DFT results

1. O-site H (H_O) in a low-density amorphous InGaZnO4 model (5.53 g/cm³), charge 0, H coordinated by 2 In (1.80 Å, 2.04 Å), nearest-neighbour O of H at 2.82 Å: r2SCAN (remark: a learned potential made the glass) QTAIM charge of H -0.43 e
2. zincite (ZnO), Li substituting for Zn next to a H interstitial defect (Li_Zn–H_i), charge 0, atom: Zn with 4 O at 1.96 to 2.00 Å and 1 Li at 2.61 Å, 2.6 Å from the defect: HSE06 ΔSCF on r2SCAN geometries (remark: such values missed their lab check, which had only other elements) binding-energy shift of the Zn 2p photoemission peak from its position in the defect-free material -0.04 eV
3. IrAl (space group Pm-3m, #221), freestanding nanowire (growth direction [110], diameter 1.84 nm), 84-atom Al42Ir42 repeat unit: r2SCAN density of states at the Fermi level 0.284 states/(eV atom)
4. an O vacancy near the interface of Si4O5N2 on Si(001), 0.6 Å into the amorphous Si4O5N2 from interface 1, at a site bonded to 2 Si: HSE06 (remark: one site in one model; this method missed its lab check) isotropic 29Si hyperfine splitting constant of the atom bearing the most spin density, in the -1 charge state -1021.0 MHz